At the HSE06 level, near-interfacial O_i defect in an a-Al2O3/a-InGaZnO4 stack (within amorphous InGaZnO4, 2.3 Å off interface 1, attached to 2 O in charge state q = +2, to 2 Ga and 1 Zn in charge state q = -2) (remark: one site in one model; a metastable level; includes a wider rearrangement of the stack; the defect moves or rebonds away from this site; not converged with the cell's size; this method missed its lab check; includes rebonding) shows a vertical level above valence band of amorphous InGaZnO4 (charge -1 to -2) of 2.99 eV, a relaxation energy after the vertical transition (charge -1 to -2) of 1.47 eV, a vertical level above valence band of amorphous InGaZnO4 (charge -2 to -1) of 0.37 eV, a relaxation energy after the vertical transition (charge -2 to -1) of 1.14 eV and a mass-weighted displacement ΔQ between the charge states (-1/-2) of 3.6 amu^½ Å.

According to HSE06, near-interfacial O_i defect in an a-SiO2/a-InGaZnO4 stack (0.4 Å into the amorphous InGaZnO4 from interface 2, bonded to 1 O + 1 Si at charge +1, bonded to 1 Si + 1 Zn at charge -2) (remark: one site in one model; the glass itself may hold the carrier; the defect moves or rebonds away from this site; this method missed its lab check; includes rebonding) has a vertical level above valence band of amorphous InGaZnO4 (charge +1 to 0) of 3.07 eV, a relaxation energy after the vertical transition (charge +1 to 0) of 2.33 eV and a mass-weighted displacement ΔQ between the charge states (+1/0) of 15.5 amu^½ Å.

At the HSE06 level, near-interfacial O_i defect in an a-HfO2/a-InGaZnO4 stack (1.8 Å into the amorphous HfO2 from interface 1, bonded to 3 Hf at charge +2, bonded to 1 Ga + 2 Hf + 1 In at charge -2) (remark: one site in one model; one charge is only metastable; the defect moves or rebonds away from this site; this method missed its lab check; includes rebonding) shows a vertical level above valence band of amorphous InGaZnO4 (charge -1 to 0) of 0.45 eV, a relaxation energy after the vertical transition (charge -1 to 0) of 2.51 eV and a mass-weighted displacement ΔQ between the charge states (0/-1) of 6.1 amu^½ Å.